Simulation summary

LDA predicts that HfO2 (polar orthorhombic Pca2₁) doped with Ni on 9.38% of the cation sublattice and charge-balanced by vacancies on 4.69% of O sites (0 GPa, one Hf29Ni3O61 quasirandom supercell, spatially uniform +P to −P switching, cross-plane oxygen motion through Pbcm) (remark: not checked against measurements) has an activation barrier for ferroelectric switching of 148.6 meV per formula unit and an energy offset of the reversed-polarization state from the starting state, without dopant migration of 41.2 meV per formula unit.
GGA-PBEsol predicts that Y-doped wurtzite GaN with Y on 33.3% of cation sites (film orientation (0001), +3% biaxial strain, single quasi-random Ga32Y16N48 supercell, lowest unconstrained path located for switching 48 formula units) (remark: not checked against measurements) has an activation barrier for ferroelectric switching of 46.1 meV per formula unit.
r²SCAN gives Sc-doped wurtzite GaN with Sc on 16.7% of cation sites (film orientation (0001), biaxial strain 0%, one Ga40Sc8N48 SQS, switching path: uniform, via layered hexagonal) (remark: not checked against measurements) an activation barrier for ferroelectric switching of 445.9 meV per formula unit and an energy offset of the reversed-polarization state from the starting state, without dopant migration of 0.3 meV per formula unit.
GGA-PBEsol predicts that wurtzite AlN with Ca on 8.33% of the cation sites and Si on 8.33% of the cation sites ((0001) film at +2% biaxial strain, one quasi-random Al40Ca4Si4N48 cell, uniform polarization reversal through the layered hexagonal structure) (remark: not checked against measurements) has an activation barrier for ferroelectric switching of 276.7 meV per formula unit, an energy offset of the reversed-polarization state from the starting state, without dopant migration of 2.6 meV per formula unit and a spontaneous polarization Ps (half the switched charge along c) of 122.0 μC/cm2.
GGA-PBEsol gives wurtzite AlN alloyed with Mg and Ti at 12.5% and 12.5% of the cation sites, respectively (stress-free, single Al36Mg6Ti6N48 special quasirandom structure, lowest-barrier path found without constraints for polarization reversal in 48 formula units) (remark: not checked against measurements) an activation barrier for ferroelectric switching of 67.4 meV per formula unit.
HSE06 on r²SCAN+rVV10 geometries gives polar orthorhombic (Pca21) HfO2 with Be on 3.12% of the cation sites and compensating vacancies on 1.56% of the O sites (stress-free, one quasi-random Hf31BeO63 cell, uniform polarization reversal with oxygen crossing the cation planes, through Pbcm) (remark: not checked against measurements) an activation barrier for ferroelectric switching of 201.4 meV per formula unit.
GGA-PBEsol gives Hf0.5Zr0.5O2 (polar orthorhombic Pca2₁) doped with La on 6.25% of the cation sublattice and charge-balanced by vacancies on 1.56% of O sites (film orientation (111), -2% biaxial strain, single quasi-random Hf15Zr15La2O63 supercell, lowest unconstrained path located for switching 32 formula units) (remark: not checked against measurements) an activation barrier for ferroelectric switching of 43.6 meV per formula unit.
r²SCAN+rVV10 gives Y-doped wurtzite AlN with Y on 8.33% of cation sites (zero stress, single Al44Y4N48 SQS, homogeneous polarization switching via the nonpolar h-BN-like phase) (remark: not checked against measurements) an activation barrier for ferroelectric switching of 217.4 meV per formula unit and an energy offset of the reversed-polarization state from the starting state, without dopant migration of 0.6 meV per formula unit.
GGA-PBEsol predicts that polar orthorhombic (Pca21) ZrO2 with Al on 6.25% of the cation sites and F on 3.12% of the anion sites (stress-free, one quasi-random Zr30Al2O62F2 cell, uniform polarization reversal with the polar and spacer layers swapping roles) (remark: not checked against measurements) has an activation barrier for ferroelectric switching of 42.3 meV per formula unit, an energy offset of the reversed-polarization state from the starting state, without dopant migration of 31.8 meV per formula unit and a spontaneous polarization Ps (half the switched charge along c) of 44.9 μC/cm2.
GGA-PBEsol predicts that wurtzite-type GaN with Sc substituting 33.3% of the cations in c-axis-oriented columns (free of stress, Ga32Sc16N48 per cell, coherent 180° polarization switching through the hexagonal layered form) (remark: not checked against measurements) has an activation barrier for ferroelectric switching of 192.1 meV per formula unit and an energy offset of the reversed-polarization state from the starting state, without dopant migration of -0.1 meV per formula unit.
GGA-PBEsol gives wurtzite GaN with Zn on 12.5% of the cation sites and Ti on 12.5% of the cation sites (stress-free, one quasi-random Ga36Zn6Ti6N48 cell, lowest unconstrained path found for polarization reversal in 48 formula units) (remark: not checked against measurements) an activation barrier for ferroelectric switching of 91.1 meV per formula unit.
r²SCAN+rVV10 gives polar orthorhombic (Pca21) HfO2 with C on 3.12% of the cation sites (stress-free, single Hf31CO64 special quasirandom structure, lowest-barrier path found without constraints for polarization reversal in 32 formula units) (remark: not checked against measurements) an activation barrier for ferroelectric switching of 70.0 meV per formula unit.
r²SCAN predicts that polar orthorhombic (Pca21) ZrO2 with Ge on 6.25% of the cation sites ((111) film at 0% biaxial strain, one quasi-random Zr30Ge2O64 cell, uniform polarization reversal with oxygen crossing the cation planes, through Pbcm) (remark: not checked against measurements) has an activation barrier for ferroelectric switching of 168.2 meV per formula unit, an energy offset of the reversed-polarization state from the starting state, without dopant migration of 0.2 meV per formula unit and a spontaneous polarization Ps (half the switched charge along c) of 79.1 μC/cm2.
HSE06 on r²SCAN+rVV10 geometries predicts that Lu-doped wurtzite AlN with Lu on 8.33% of cation sites (film orientation (0001), -1% biaxial strain, single quasi-random Al44Lu4N48 supercell, lowest unconstrained path located for switching 48 formula units) (remark: not checked against measurements) has an activation barrier for ferroelectric switching of 76.0 meV per formula unit.
GGA-PBEsol gives wurtzite AlN with Y on 41.7% of the cation sites (stress-free, one quasi-random Al28Y20N48 cell, lowest unconstrained path found for polarization reversal in 48 formula units) (remark: not checked against measurements) an activation barrier for ferroelectric switching of 32.5 meV per formula unit.
HSE06 on r²SCAN+rVV10 geometries gives charge-compensated V-doped polar orthorhombic ZrO2 (Pca2_1) with V on 12.5% and vacancies on 3.12% of the cation sites (stress-free, single Zr27V4O64 special quasirandom structure, lowest-barrier path found without constraints for polarization reversal in 32 formula units) (remark: not checked against measurements) an activation barrier for ferroelectric switching of 29.7 meV per formula unit.
HSE06 on r²SCAN+rVV10 geometries predicts that Ti,C-codoped wurtzite Al0.67Sc0.33N with 2.08% of the cation sites occupied by Ti and 2.08% of the anion sites by C (zero stress, single Al31Sc16TiCN47 SQS, homogeneous polarization switching via the nonpolar h-BN-like phase) (remark: not checked against measurements) has an activation barrier for ferroelectric switching of 74.9 meV per formula unit.
GGA-PBEsol predicts that B-doped wurtzite Al0.67Sc0.33N with B on 12.5% of cation sites (stress-free, single Al26Sc16B6N48 special quasirandom structure, lowest-barrier path found without constraints for polarization reversal in 48 formula units) (remark: not checked against measurements) has an activation barrier for ferroelectric switching of 56.3 meV per formula unit.
HSE06 on r²SCAN+rVV10 geometries gives wurtzite AlN alloyed with Be and Si at 12.5% and 12.5% of the cation sites, respectively (stress-free, single Al36Be6Si6N48 special quasirandom structure, lowest-barrier path found without constraints for polarization reversal in 48 formula units) (remark: not checked against measurements) an activation barrier for ferroelectric switching of 73.3 meV per formula unit.
r²SCAN gives Hf0.5Zr0.5O2 (polar orthorhombic Pca2₁) doped with Sc on 6.25% of the cation sublattice and charge-balanced by vacancies on 1.56% of O sites ((111) layer under equibiaxial strain of +1%, one Hf15Zr15Sc2O63 special quasi-random cell, domain-wall-free polarization reversal through the tetragonal phase) (remark: not checked against measurements) an activation barrier for ferroelectric switching of 44.8 meV per formula unit, an energy offset of the reversed-polarization state from the starting state, without dopant migration of 6.9 meV per formula unit and a spontaneous polarization Ps (half the switched charge along c) of 46.0 μC/cm2.
r²SCAN predicts that Gd-doped wurtzite Al0.83Sc0.17N with Gd on 12.5% of cation sites (stress-free, single Al34Sc8Gd6N48 special quasirandom structure, lowest-barrier path found without constraints for polarization reversal in 48 formula units) (remark: not checked against measurements) has an activation barrier for ferroelectric switching of 38.4 meV per formula unit.
LDA predicts that HfO2 (polar orthorhombic Pca2₁) doped with Mg on 3.12% of the cation sublattice and charge-balanced by vacancies on 1.56% of O sites (biaxially strained (+1%) (001) film, single Hf31MgO63 SQS, coherent polarization reversal, O-crossing path through Pbcm (cation planes traversed)) (remark: not checked against measurements) has an activation barrier for ferroelectric switching of 157.5 meV per formula unit, an energy offset of the reversed-polarization state from the starting state, without dopant migration of -0.1 meV per formula unit and a spontaneous polarization Ps (half the switched charge along c) of 66.7 μC/cm2.
GGA-PBEsol predicts that Mg-doped wurtzite ZnO with Mg on 16.7% of cation sites (film orientation (0001), biaxial strain -1%, one Zn40Mg8O48 SQS, switching path: uniform, via layered hexagonal) (remark: not checked against measurements) has an activation barrier for ferroelectric switching of 273.2 meV per formula unit and an energy offset of the reversed-polarization state from the starting state, without dopant migration of -0.1 meV per formula unit.
GGA-PBEsol gives polar orthorhombic (Pca21) ZrO2 with Ni on 6.25% of the cation sites and compensating vacancies on 3.12% of the O sites (stress-free, one quasi-random Zr30Ni2O62 cell, lowest unconstrained path found for polarization reversal in 32 formula units) (remark: not checked against measurements) an activation barrier for ferroelectric switching of 17.3 meV per formula unit.